DFT results

| Formula | Space group | System | Method | Remark | Forward hop barrier [eV] |
|---|---|---|---|---|---|
| metallic rhodium | Fm-3m, #225 | migration of a substitutional Cu impurity atom into a neighboring V_Rh, 2.69 Å hop along (0, 0.5, 0.5) in fractional coordinates | RPBE | not checked against measurements | 0.80 |
| ruthenium metal | P6_3/mmc, #194 | migration of a substitutional Co impurity atom into a neighboring V_Ru, 2.64 Å hop along (0.33, 0.67, 0.5) in fractional coordinates | DFT-r2SCAN | not checked against measurements | 1.40 |